LiAg2 in P-3m1, trigonal
functional: GGA-PBE
density of states within about 0.4 eV of the Fermi energy: 0.282 states/eV per atom

BaSrRh4Ge4 in C2/m, monoclinic, neutral native Rh interstitial (Rh_i), 30-atom cell
functional: r²SCAN
density of states within about 0.4 eV of the Fermi energy: 0.322 states/eV per atom

TaMo in Cmmm, orthorhombic, substitutional Fe on the Mo site (FeMo), 12.5% Fe
functional: GGA-PBE
density of states within about 0.4 eV of the Fermi energy: 0.725 states/eV per atom
spin polarisation in the vicinity of the Fermi level: 5.56 %
cell spin magnetic moment: 0.386 Bohr magnetons
maximum site-projected spin moment: 0.969 Bohr magnetons

PtNiGeSi in Pm, neutral Ni-on-Ge antisite (8-fold site), 32-atom cell
functional: GGA-PBE
density of states within about 0.4 eV of the Fermi energy: 0.380 states/eV per atom